GAM gives InAg2RhLa4 [R-3m] an electronic DOS in a window of about ±0.2 eV centered on the Fermi energy of 0.864 states/eV per atom.
r2SCAN+rVV10 predicts that TiSnTaSe6 [P3m1] has an electronic DOS in a window of about ±0.2 eV centered on the Fermi energy of 0.328 states/eV per atom, a G_Hill of 24.15 GPa, a Hill Young's modulus EH of 59.71 GPa, a c11 of 127.2 GPa, a c12 of 31.40 GPa and a c13 of 11.68 GPa.
GGA-PBEsol predicts that Al5IrHf2 [C2/m] has an electronic DOS in a window of about ±0.2 eV centered on the Fermi energy of 0.445 states/eV per atom.
LDA gives In2S2Te [R3m] (-2.25% strain along [0001], no Poisson relaxation) an electronic DOS in a window of about ±0.2 eV centered on the Fermi energy of 0.252 states/eV per atom.
r2SCAN+rVV10 gives epsilon-titanium monoxide an electronic DOS in a window of about ±0.2 eV centered on the Fermi energy of 0.109 states/eV per atom.
HSE06 predicts that MgTaNi2 [P4/mmm] has an electronic DOS in a window of about ±0.2 eV centered on the Fermi energy of 0.287 states/eV per atom and a Fermi-surface average of vF of 6.231 10⁵ m/s.
r2SCAN+rVV10 gives Sr2PtAl [R3m] an electronic DOS in a window of about ±0.2 eV centered on the Fermi energy of 0.795 states/eV per atom and a Fermi-surface average of vF of 4.318 10⁵ m/s.
AM05+SOC predicts that NiCr7 [Im-3m] has an electronic DOS in a window of about ±0.2 eV centered on the Fermi energy of 1.105 states/eV per atom, a highest spin magnetic moment among all atomic sites of 0.404 μB and a largest single-atom μ_orb (magnitude) of 0.010 μB.
LDA predicts that Sc2MnIr2NiAl2 [P-4m2] has an electronic DOS in a window of about ±0.2 eV centered on the Fermi energy of 0.791 states/eV per atom, a spin polarization ratio near the Fermi energy of -57.50 % and a highest spin magnetic moment among all atomic sites of 1.693 μB.
SCAN predicts that SnZnSeTe [Amm2] has an electronic DOS in a window of about ±0.2 eV centered on the Fermi energy of 0.384 states/eV per atom and a Fermi-surface average of vF of 6.849 10⁵ m/s.
r²SCAN gives Mg4Y3Sr [P4/mmm] (in the unit cell of SrCa3Mg4) an electronic DOS in a window of about ±0.2 eV centered on the Fermi energy of 1.042 states/eV per atom, a G_Hill of 18.49 GPa, a Hill Young's modulus EH of 44.72 GPa, a c11 of 60.34 GPa, a c12 of -2.71 GPa and a c13 of 19.69 GPa.
HSE06 gives molybdenum diphosphide (MoP2) [Cmc21] (at 12 GPa) an electronic DOS in a window of about ±0.2 eV centered on the Fermi energy of 0.109 states/eV per atom.
r²SCAN predicts that CdNi4Y [F-43m] (under biaxial strain of -0.5% in the (001) plane) has an electronic DOS in a window of about ±0.2 eV centered on the Fermi energy of 0.659 states/eV per atom, a total energy per atom referenced to zero strain of 0.560 meV/atom and an average in-plane stress (tensile positive) of -1.095 GPa.
GGA-PBEsol predicts that Pd4Pt2ZrHf [P4/mmm] (remark: doubtful: the average over energy may be far from the value at the Fermi level itself, and can even change the other way) has an electronic DOS in a window of about ±0.2 eV centered on the Fermi energy of 0.245 states/eV per atom.
HSEsol gives CaPtAl2 [Cmcm] (on the lattice of BaPtAl2) an electronic DOS in a window of about ±0.2 eV centered on the Fermi energy of 0.399 states/eV per atom.
r²SCAN gives InTi5 [Cmmm] (+1.5% strain along [010], no Poisson relaxation) an electronic DOS in a window of about ±0.2 eV centered on the Fermi energy of 1.287 states/eV per atom.
r2SCAN+SOC gives ZrAu3 [Pmmn] (+3% biaxial strain in the (010) plane) an electronic DOS in a window of about ±0.2 eV centered on the Fermi energy of 0.491 states/eV per atom, a total energy per atom referenced to zero strain of 19.41 meV/atom and an average in-plane stress (tensile positive) of 5.586 GPa.
GGA-PBEsol predicts that Pt3Ti [Pmmn] (in the unit cell of TiNi3) has an electronic DOS in a window of about ±0.2 eV centered on the Fermi energy of 0.374 states/eV per atom.
LDA gives NbZr2S3Te3 [P3m1] an electronic DOS in a window of about ±0.2 eV centered on the Fermi energy of 0.555 states/eV per atom.
LDA predicts that AlAg [Pm-3m] has an electronic DOS in a window of about ±0.2 eV centered on the Fermi energy of 0.442 states/eV per atom and a Fermi-surface average of vF of 7.784 10⁵ m/s.
SCAN predicts that silicon ditelluride (SiTe2) [I4/mcm] (at 3 GPa) has an electronic DOS in a window of about ±0.2 eV centered on the Fermi energy of 0.378 states/eV per atom.
r²SCAN gives Nb5Mn2 [I4/mmm] an electronic DOS in a window of about ±0.2 eV centered on the Fermi energy of 1.050 states/eV per atom, a spin polarization ratio near the Fermi energy of -14.93 % and a highest spin magnetic moment among all atomic sites of 3.550 μB.
GGA-PBEsol predicts that BiCu3Te4 [I-42m] has an electronic DOS in a window of about ±0.2 eV centered on the Fermi energy of 0.557 states/eV per atom.
HSE06 gives Ru3Hf5 [P4/mmm] an electronic DOS in a window of about ±0.2 eV centered on the Fermi energy of 0.486 states/eV per atom, a G_Hill of 95.72 GPa, a Hill Young's modulus EH of 242.4 GPa, a c11 of 355.9 GPa, a c12 of 83.54 GPa and a c13 of 99.31 GPa.